Computed values

Q: What does r2SCAN+rVV10 give for CuMn4SbTe3 (Cm)?
A: The D_calc is 5.68 g cm⁻³, the energy above the convex hull of competing phases is 123 meV per atom and the cohesive energy is 3.45 eV atom⁻¹.

Q: What does DFT (r2SCAN) give for Ca5Cu4S7 (P-3m1)?
A: The D_calc is 3.66 g cm⁻³, the energy above the convex hull of competing phases is 14 meV per atom and the cohesive energy is 4.52 eV atom⁻¹.

Q: What does r2SCAN+rVV10 give for Ba4As2Te (Pnma, #62)?
A: The D_calc is 4.93 g cm⁻³, the energy above the convex hull of competing phases is 39 meV per atom and the cohesive energy is 4.08 eV atom⁻¹.

Task: estimate the r2SCAN+U result for TiV2O6 (P42/mnm, #136).
Answer: D_calc 4.52 g cm⁻³

Task: estimate the DFT (r2SCAN) result for barium dimolybdate (BaMo2O7) (P-1, #2) (without spin polarization).
Answer: D_calc 4.77 g cm⁻³ and cohesive energy 5.79 eV atom⁻¹

Task: estimate the DFT (r2SCAN) result for TiSi2N4 (C2/m, #12).
Answer: D_calc 3.26 g cm⁻³, energy above the convex hull of competing phases 105 meV per atom and cohesive energy 6.06 eV atom⁻¹

Task: estimate the r2SCAN+rVV10 result for CaLuAgTe3 (Pnma).
Answer: D_calc 6.84 g cm⁻³, energy above the convex hull of competing phases 40 meV per atom and cohesive energy 4.18 eV atom⁻¹

Q: What does r2SCAN+rVV10 give for CrSbS3 (R-3)?
A: The D_calc is 4.09 g cm⁻³ and the cohesive energy is 3.77 eV atom⁻¹.